Computed values

ZrO2 (space group P42/nmc), Pd on Zr's site | r2SCAN with HSE06 band edges (remark: such peaks were too low in GaN) | emission peak if radiative (electron capture at charge 0): 1.63 eV
gallium(III) arsenide, Mo_Ga defect | r2SCAN with HSE06 band edges (remark: a charge may not be stable; such peaks were too low in GaN) | emission peak if radiative (hole capture at charge 0): 0.74 eV
corundum (aluminium oxide), Ta_i defect | r2SCAN with HSE06 band edges (remark: a lower state may be missing; the guest may have taken a host atom's site; an unsure finite-size correction; such peaks were too low in GaN) | emission peak if radiative (hole capture at charge +3): 2.35 eV
cubic strontium titanium oxide (space group Pm-3m), P_O defect | r2SCAN with HSE06 band edges (remark: such peaks were too low in GaN; this method missed its lab check on levels) | emission peak if radiative (hole capture at charge -1): 1.54 eV
2H-tungsten(IV) selenide, Co_i defect | r2SCAN+rVV10 with HSE06 band edges (remark: a lower state may be missing; a charge may not be stable; such peaks were too low in GaN) | emission peak if radiative (hole capture at charge 0): 0.62 eV
monoclinic As2Se3 (space group P21/c), interstitial Ti | r2SCAN+rVV10 with HSE06 band edges (remark: a lower state may be missing; such peaks were too low in GaN) | emission peak if radiative (hole capture at charge +1): 1.02 eV
ferroelectric lithium metatantalate, Mo_Li defect | r2SCAN with HSE06 band edges (remark: an unsure finite-size correction; such peaks were too low in GaN) | emission peak if radiative (hole capture at charge +3): 1.71 eV
Si2ON2 (space group Cmc21), Zn on Si's site | r2SCAN with HSE06 band edges + a polaron self-interaction correction (remark: an unsure finite-size correction; such peaks were too low in GaN) | emission peak if radiative (electron capture at charge -1): 3.18 eV
cubic Dy2O3 (space group No. 206), B substituting for Dy, at the 8a Wyckoff position with 6 O nearest neighbours, average distance 2.28 Å | r2SCAN with HSE06 band edges + a polaron self-interaction correction (remark: such peaks were too low in GaN) | emission peak if radiative (electron capture at charge +1): 3.04 eV
GaAl7N8 (space group Cm), Fe_i defect, alloy with an ordered atomic arrangement | r2SCAN with HSE06 band edges (remark: a lower state may be missing; such peaks were too low in GaN) | emission peak if radiative (hole capture at charge 0): 2.46 eV
aluminium arsenide, Ti_i defect | r2SCAN with HSE06 band edges (remark: a lower state may be missing; such peaks were too low in GaN) | emission peak if radiative (electron capture at charge +2): 1.30 eV
dicopper oxide (space group Pn-3m), H_i defect | r2SCAN with HSE06 band edges (remark: such peaks were too low in GaN) | emission peak if radiative (electron capture at charge +1): 1.07 eV
α-trisilicon tetranitride (space group P31c), Hf_Si defect, at the 6c position, 4 × N at ⟨d⟩ = 1.74 Å | r2SCAN with HSE06 band edges (remark: such peaks were too low in GaN) | emission peak if radiative (hole capture at charge -1): 4.05 eV
h-boron nitride (space group P63/mmc), Cl_i defect | r2SCAN+rVV10 with HSE06 band edges (remark: a lower state may be missing; such peaks were too low in GaN) | emission peak if radiative (electron capture at charge 0): 2.68 eV
MgO (space group Fm-3m), Au on Mg's site | r2SCAN with HSE06 band edges (remark: such peaks were too low in GaN; this method missed its lab check on levels) | emission peak if radiative (hole capture at charge -1): 2.39 eV
tetragonal barium titanium oxide (space group P4mm), Ge_Ti defect | r2SCAN with HSE06 band edges + a polaron self-interaction correction (remark: the perfect host is probably unstable at 0 K; such peaks were too low in GaN) | emission peak if radiative (electron capture at charge +1): 1.86 eV
zinc-blende GaP (space group F-43m), interstitial Ni | r2SCAN with HSE06 band edges (remark: a lower state may be missing; such peaks were too low in GaN) | emission peak if radiative (electron capture at charge +1): 1.67 eV
Si2CN4 (space group Aea2), B on Si's site | r2SCAN with HSE06 band edges + a polaron self-interaction correction (remark: such peaks were too low in GaN; this method missed its lab check on levels) | emission peak if radiative (electron capture at charge 0): 3.20 eV
rutile MgF2 (space group P42/mnm), Mo on Mg's site | r2SCAN with HSE06 band edges (remark: an unsure finite-size correction; such peaks were too low in GaN) | emission peak if radiative (electron capture at charge +2): 5.16 eV
Y3Al5O12 garnet, Ta_Y defect | r2SCAN with HSE06 band edges (remark: such peaks were too low in GaN) | emission peak if radiative (hole capture at charge +1): 2.66 eV
rhombohedral yttrium oxide fluoride (space group R-3m), Cu_i defect | r2SCAN with HSE06 band edges (remark: a lower state may be missing; such peaks were too low in GaN) | emission peak if radiative (electron capture at charge +2): 3.84 eV
MgAl2O4 spinel (space group Fd-3m), Ge on Mg's site | r2SCAN with HSE06 band edges (remark: such peaks were too low in GaN) | emission peak if radiative (hole capture at charge 0): 3.04 eV
tetragonal rutile stannic oxide, Cu_Sn defect | r2SCAN with HSE06 band edges (remark: such peaks were too low in GaN; this method missed its lab check on levels) | emission peak if radiative (electron capture at charge 0): 1.23 eV
hafnium dioxide (space group Pca21), Mo_Hf defect | r2SCAN with HSE06 band edges (remark: such peaks were too low in GaN) | emission peak if radiative (electron capture at charge +1): 2.54 eV
cubic diamond (carbon), Gd_C defect | r2SCAN with HSE06 band edges (remark: not converged with the cell's size; such peaks were too low in GaN; this method missed its lab check on levels) | emission peak if radiative (electron capture at charge 0): 2.47 eV
alpha-quartz germanium oxide, Al_Ge defect | r2SCAN with HSE06 band edges + a polaron self-interaction correction (remark: such peaks were too low in GaN; this method missed its lab check on levels) | emission peak if radiative (electron capture at charge 0): 2.10 eV
monoclinic gallia, Ta_Ga defect, Wyckoff position 4i, 6-fold coordinated by O, average bond length 2.00 Å | r2SCAN with HSE06 band edges + a polaron self-interaction correction (remark: a lower state may be missing; such peaks were too low in GaN) | emission peak if radiative (hole capture at charge +1): 2.32 eV
ZnInGaO4 (space group R3m), Ag on Zn's site | r2SCAN with HSE06 band edges (remark: such peaks were too low in GaN; this method missed its lab check on levels) | emission peak if radiative (electron capture at charge +1): 0.93 eV
ScAl7N8 (space group Cm), Ag on Sc's site, an ordered alloy | r2SCAN with HSE06 band edges + a polaron self-interaction correction (remark: such peaks were too low in GaN) | emission peak if radiative (electron capture at charge -1): 1.81 eV
2H-WS2 (space group P63/mmc), interstitial B | r2SCAN+rVV10 with HSE06 band edges (remark: a lower state may be missing; a charge may not be stable; such peaks were too low in GaN) | emission peak if radiative (electron capture at charge 0): 0.95 eV
molybdenite (molybdenum(IV) sulfide) (space group P63/mmc), Al_i defect | r2SCAN+rVV10 with HSE06 band edges (remark: a lower state may be missing; such peaks were too low in GaN) | emission peak if radiative (electron capture at charge +2): 0.99 eV
4H-carborundum (space group P63mc), Au_C defect, lattice site of multiplicity 2 and Wyckoff letter b, bonded to 4 Si, bond lengths averaging 1.88 Å | r2SCAN with HSE06 band edges (remark: such peaks were too low in GaN) | emission peak if radiative (hole capture at charge +1): 1.45 eV